## sp²-hybridized amorphous BN, one Ar atom, bottleneck site of one supercell, within a ring formed by 6 B and 6 N atoms, centred 1.79 Å from the closest atom of the undistorted network, shortest contact Ar···B = 2.42 Å
r2SCAN on r2SCAN+rVV10 geometries results
remark: not checked against measurements; the glass is a bond-switching model
barrier to permeation (highest point of the easiest path through the glass, relative to the free gas): 4.67 eV
barrier to diffusion (highest point of the easiest path through the glass, relative to the lowest site): 4.78 eV

## porous low-k organosilicate glass (SiCOH) with two methyl groups per three Si atoms (simulated as Si27C18O45H54), one H2O molecule, at the limiting aperture of a single model cell, centered 2.4 Å from the closest atom of the undeformed glass, with a nearest contact of 2.32 Å from diffusant H to network H
rev-vdW-DF2 on r2SCAN+rVV10 geometries results
remark: the same calculation in r2SCAN+rVV10 missed its lab check on average over such films; the glass is a bond-switching model; one of the path's saddles is unconfirmed, so the barrier may be too low; a lower path may be missing
barrier to permeation (highest point of the easiest path through the glass, relative to the free gas): -0.18 eV
barrier to diffusion (highest point of the easiest path through the glass, relative to the lowest site): 0.26 eV

## a-SiOCN containing 11 at.% H (Si40O40N18C10H14 cell), one Ar atom, at the bottleneck of one simulation cell, in a ring of 9 Si, 6 N and 3 O atoms, centered 1.59 Å from the nearest atom of the unperturbed glass, shortest contact Ar–H 2.31 Å
PBE0-D3(BJ) on r2SCAN+rVV10 geometries results
remark: not checked against measurements; the glass is a bond-switching model
barrier to permeation (highest point of the easiest path through the glass, relative to the free gas): 1.00 eV
barrier to diffusion (highest point of the easiest path through the glass, relative to the lowest site): 1.27 eV

## amorphous Si42C10O64 cell representing H-free SiOC with 9 at.% C, one Xe atom, one amorphous cell, at its Si6C1O5 ring bottleneck, nearest atom 1.78 Å from the center in the gas-free matrix, minimum penetrant–matrix distance Xe–O 2.57 Å
rev-vdW-DF2 on r2SCAN+rVV10 geometries results
remark: not checked against measurements; the glass is a bond-switching model
barrier to permeation (highest point of the easiest path through the glass, relative to the free gas): 5.63 eV
barrier to diffusion (highest point of the easiest path through the glass, relative to the lowest site): 6.03 eV

## a-Si4O5N2, one He atom, one amorphous cell, at its Si7N3O4 ring bottleneck, nearest atom 2.21 Å from the center in the gas-free matrix, minimum penetrant–matrix distance He–O 2.33 Å
r2SCAN on r2SCAN+rVV10 geometries results
remark: not checked against measurements; a learned potential made the glass
barrier to permeation (highest point of the easiest path through the glass, relative to the free gas): 0.25 eV
barrier to diffusion (highest point of the easiest path through the glass, relative to the lowest site): 0.24 eV

## hydrogenated amorphous carbon with 36 atomic percent hydrogen (simulated as C96H54), one CO2 molecule, at one supercell's bottleneck, with a closest O–H contact of 1.90 Å and its centre 1.79 Å from the nearest atom of the empty host
r2SCAN+rVV10 results
remark: not checked against measurements; the glass is a bond-switching model; for the intact gas, which may also react with the glass
barrier to permeation (highest point of the easiest path through the glass, relative to the free gas): 1.10 eV
barrier to diffusion (highest point of the easiest path through the glass, relative to the lowest site): 1.62 eV
zero-point correction to the barrier to permeation: 0.04 eV

## organosilicate glass (SiCOH) with CH2 as a quarter of its bridges (modelled as Si32C16O48H32), one Ne atom, at one cell's bottleneck, in a ring of 8 Si, 2 C and 6 O atoms, centred 2.15 Å from the nearest atom of the undisturbed glass, closest contact Ne to H 2.24 Å
r2SCAN+rVV10 results
remark: not checked against measurements; the glass is a bond-switching model
barrier to permeation (highest point of the easiest path through the glass, relative to the free gas): 0.30 eV
barrier to diffusion (highest point of the easiest path through the glass, relative to the lowest site): 0.43 eV
zero-point correction to the barrier to permeation: 0.03 eV

## low-density amorphous SiO2, one Ne atom
r2SCAN on r2SCAN+rVV10 geometries results
remark: not checked against measurements; the glass is a bond-switching model; in some cells the barrier is only a lower bound for its path, or a lower path may be missing, or the top is approximate, as no saddle converged
barrier to permeation (highest point of the easiest path through the glass, relative to the free gas, median over 5 cells): -0.02 eV
barrier to diffusion (highest point of the easiest path through the glass, relative to the lowest site, median over 5 cells): 0.03 eV

## a-Nb2O5, one H2 molecule, at one supercell's bottleneck, ringed by 6 Nb and 6 O atoms and centred 1.95 Å from the nearest atom of the empty host, with a closest H–O contact of 1.93 Å
PBE0-D3(BJ) on r2SCAN+rVV10 geometries results
remark: not checked against measurements; a learned potential made the glass
barrier to permeation (highest point of the easiest path through the glass, relative to the free gas): 0.69 eV
barrier to diffusion (highest point of the easiest path through the glass, relative to the lowest site): 0.90 eV

## low-k organosilicate glass (SiCOH) with a 1:1 CH3:Si ratio (Si22C22O33H66 supercell), one CO molecule, at one supercell's bottleneck, with a closest O–H contact of 2.38 Å and its centre 1.5 Å from the nearest atom of the empty host
PBE0-D3(BJ) on r2SCAN+rVV10 geometries results
remark: not checked against measurements; the glass is a bond-switching model
barrier to permeation (highest point of the easiest path through the glass, relative to the free gas): 0.44 eV
barrier to diffusion (highest point of the easiest path through the glass, relative to the lowest site): 0.63 eV

## hydrogenated amorphous silicon carbonitride (a-SiCN:H, 39 at.% H, Si36N22C28H54 cell), one CH4 molecule
PBE0-D3(BJ) on r2SCAN+rVV10 geometries results
remark: not checked against measurements; the glass is a bond-switching model; in some cells one of the path's saddles is unconfirmed, so the barrier may be too low
barrier to permeation (highest point of the easiest path through the glass, relative to the free gas, median over 5 cells): 0.59 eV
barrier to diffusion (highest point of the easiest path through the glass, relative to the lowest site, median over 5 cells): 0.81 eV

## phosphosilicate glass (PSG) with P:Si = 1:8 (Si32P4O74 model), one He atom
rev-vdW-DF2 on r2SCAN+rVV10 geometries results
remark: not checked against measurements; the glass is a bond-switching model
barrier to permeation (highest point of the easiest path through the glass, relative to the free gas, median over 5 cells): 0.26 eV
barrier to diffusion (highest point of the easiest path through the glass, relative to the lowest site, median over 5 cells): 0.31 eV

## a-ZrO2, one Ne atom, at one supercell's bottleneck, ringed by 4 Zr and 4 O atoms and centred 0.75 Å from the nearest atom of the empty host, with a closest Ne–O contact of 2.28 Å
r2SCAN+rVV10 results
remark: not checked against measurements; a learned potential made the glass; bonds of the glass change
barrier to permeation (highest point of the easiest path through the glass, relative to the free gas): 2.79 eV
barrier to diffusion (highest point of the easiest path through the glass, relative to the lowest site): 2.48 eV
zero-point correction to the barrier to permeation: 0.04 eV

## a-AlN, one Kr atom
PBE0-D3(BJ) on r2SCAN+rVV10 geometries results
remark: not checked against measurements; a learned potential made the glass; in some cells a lower path may be missing, or the gas only turns or shifts at the saddle
barrier to permeation (highest point of the easiest path through the glass, relative to the free gas, median over 5 cells): 8.49 eV
barrier to diffusion (highest point of the easiest path through the glass, relative to the lowest site, median over 5 cells): 5.49 eV

## a-HfO2, one Kr atom, at one supercell's bottleneck, ringed by 6 Hf and 6 O atoms and centred 0.78 Å from the nearest atom of the empty host, with a closest Kr–O contact of 2.44 Å
rev-vdW-DF2 on r2SCAN+rVV10 geometries results
remark: not checked against measurements; a learned potential made the glass; bonds of the glass change; a lower path may be missing
barrier to permeation (highest point of the easiest path through the glass, relative to the free gas): 6.33 eV
barrier to diffusion (highest point of the easiest path through the glass, relative to the lowest site): 4.05 eV

## amorphous SiO2 (OH/Si = 1/6, modeled as Si36O75H6), one Ar atom, at one supercell's bottleneck, with a closest Ar–H contact of 2.52 Å and its centre 0.73 Å from the nearest atom of the empty host
r2SCAN on r2SCAN+rVV10 geometries results
remark: not checked against measurements; the glass is a bond-switching model
barrier to permeation (highest point of the easiest path through the glass, relative to the free gas): 1.15 eV
barrier to diffusion (highest point of the easiest path through the glass, relative to the lowest site): 1.19 eV

## a-SiBCN containing 8 at.% H (Si28B24N54C8H10 cell), one Ar atom, at the bottleneck of one simulation cell, in a ring of 4 Si, 3 B and 7 N atoms, centered 1.73 Å from the nearest atom of the unperturbed glass, shortest contact Ar–H 2.07 Å
r2SCAN on r2SCAN+rVV10 geometries results
remark: not checked against measurements; the glass is a bond-switching model
barrier to permeation (highest point of the easiest path through the glass, relative to the free gas): 4.57 eV
barrier to diffusion (highest point of the easiest path through the glass, relative to the lowest site): 4.45 eV

## borophosphosilicate glass with three B and two P to 14 Si (modelled as Si28B6P4O75), one H2 molecule
r2SCAN+rVV10 results
remark: not checked against measurements; the glass is a bond-switching model; in some cells one of the path's saddles is unconfirmed, so the barrier may be too low
barrier to permeation (highest point of the easiest path through the glass, relative to the free gas, median over 5 cells): 0.24 eV
barrier to permeation with zero-point energy (highest point of the easiest path through the glass, relative to the free gas, median over 5 cells): 0.35 eV
barrier to diffusion (highest point of the easiest path through the glass, relative to the lowest site, median over 5 cells): 0.36 eV
barrier to diffusion with zero-point energy (highest point of the easiest path through the glass, relative to the lowest site, median over 5 cells): 0.41 eV

## amorphous Ta2O5, one H2O molecule
rev-vdW-DF2 on r2SCAN+rVV10 geometries results
remark: not checked against measurements; a learned potential made the glass; for the intact gas, which may also react with the glass; in some cells a lower path may be missing, or the top is approximate, as no saddle converged, or the gas reacts beyond the saddle, or one of the path's saddles is unconfirmed, so the barrier may be too low
barrier to permeation (highest point of the easiest path through the glass, relative to the free gas, median over 5 cells): 1.14 eV
barrier to diffusion (highest point of the easiest path through the glass, relative to the lowest site, median over 5 cells): 2.12 eV

## amorphous SiC:H with a hydrogen content of 42 at.% (simulation cell Si40C44H60), one NH3 molecule, at the limiting aperture of a single model cell, centered 1.47 Å from the closest atom of the undeformed glass, with a nearest contact of 1.58 Å from diffusant H to network H
PBE0-D3(BJ) on r2SCAN+rVV10 geometries results
remark: not checked against measurements; the glass is a bond-switching model; a lower path may be missing
barrier to permeation (highest point of the easiest path through the glass, relative to the free gas): 1.63 eV
barrier to diffusion (highest point of the easiest path through the glass, relative to the lowest site): 1.66 eV

## a-SiN:H ([H] = 20 at.%, cell composition Si44N62H26), one Ar atom
PBE0-D3(BJ) on r2SCAN+rVV10 geometries results
remark: not checked against measurements; the glass is a bond-switching model
barrier to permeation (highest point of the easiest path through the glass, relative to the free gas, median over 5 cells): 3.06 eV
barrier to diffusion (highest point of the easiest path through the glass, relative to the lowest site, median over 5 cells): 2.67 eV

## hydrogenated amorphous silicon carbonitride (SiCN:H) with 21% H (modelled as Si46N32C26H28), one Xe atom, at one cell's bottleneck, centred 2.21 Å from the nearest atom of the undisturbed glass, closest contact Xe to H 2.54 Å
PBE0-D3(BJ) on r2SCAN+rVV10 geometries results
remark: not checked against measurements; the glass is a bond-switching model; bonds of the glass change; the gas only turns or shifts at the saddle
barrier to permeation (highest point of the easiest path through the glass, relative to the free gas): 4.20 eV